uncovered Cu(111) compared with a SiOCH surrogate, methylated amorphous SiO2 carrying 2.8 Si-bound CH3 and 1.4 OH per nm², initial uptake of bis(ethylcyclopentadienyl)ruthenium with no inhibitor, precursor supplied at 10 Pa by transition-state theory on r2SCAN+rVV10 (no better than guessing on published processes) (remark: this method missed its lab check on sticking probabilities; first steps on ideal surfaces, not a film's selectivity; one patch of a glass that a learned potential made; the limits are for a further step that takes 1 s or no time; the slab may have a lower form; this approach missed its lab check on selectivity; uptake on Cu(111) may be too high; uptake on SiOCH may be too high) => lower bound on the uptake rate on Cu(111) relative to that on SiOCH at 150 °C, as log10 16.4, upper bound of log_10(r_Cu(111)/r_SiOCH), r = uptake rate, at 150 °C 22.8